Calculated properties

r²SCAN+D3(BJ) predicts that β-Li2SO4 [#14] (uniaxially strained by -1.5% along [010]) has a strain energy of 0.432 meV per atom and a uniaxial stress σ (positive in tension) of -0.810 GPa. DFT (LDA) gives HfGeO4 [Cmmm] a static ε_r of 19.3. PET-OMat-S (machine-learned potential) predicts that KZn2BO3Cl2 [R32] (+1.6% biaxial strain in the (0001) plane, other dimensions held) has a strain energy of 3.979 meV per atom and a mean in-plane stress σ_∥ (positive = tensile) of 1.808 GPa. DFT-PBE predicts that NbTaZr2N4 [#187] (-0.75% isotropic strain within the (11-20) plane) has a length of lattice vector a of 3.054 Å, a lattice parameter c of 11.07 Å, a crystallographic density D_x of 9.452 g/cm^3, an average nearest-neighbor distance of 2.219 Å, a smallest first-neighbour distance of niobium of 2.203 Å and a maximum first-shell Nb–neighbour separation r_max of 2.214 Å. DFT-r2SCAN predicts that NiAs-type BiNi (uniaxially strained by -1% along [0001]) (remark: without LO-TO splitting) has a top zone-centre optical mode of 218 cm⁻¹. PET-OMat-S (machine-learned potential) gives ordered Sn0.1Ge0.9 [#44] a V/N of 25.1 Å³ per atom. PBE0@PBE predicts that SnGeSiS6 [#9] (at 1 GPa) has a computed minimum direct energy gap of 3.531 eV. PBE+D3(BJ) predicts that W3NbS8 [#187] (+2.4% isotropic strain within the (0001) plane) has a length of lattice vector a of 3.264 Å, a lattice parameter c of 23.93 Å, a crystallographic density D_x of 6.774 g/cm^3, an average nearest-neighbor distance of 2.438 Å, a smallest first-neighbour distance of niobium of 2.457 Å and a maximum first-shell Nb–neighbour separation r_max of 2.457 Å. DFT (LDA) predicts that Co3ZrB2 [#191] has a N(E) within ~0.2 eV of E_F of 0.519 states/eV per atom. DFT-HSE06 predicts that HfSSe [#156] (uniaxially strained by -1% along [11-20]) has a computed minimum direct energy gap of 2.275 eV. DFT-PBE predicts that an atomically thin sheet of ScSbSe3 (remark: doubtful) has an electron affinity of 5.11 eV. GFN1-xTB (tight binding) gives AlGa2BAs4 [#156] a lowest zone-centre optic mode frequency (negative when imaginary) of 33.13 cm⁻¹.